First-principles data

compound & space group & system & functional & near-Fermi-level density of states (DOS, window half-width ≈ 0.4 eV) [states/eV per atom] \\
\hline
Zr$_4$N$_3$ & P$\bar{1}$ & molybdenum dopant on a zirconium site ($\mathrm{Mo_{Zr}}$) (5-fold site), 1 of 16 replaced & DFT-HSE06 & 0.346 \\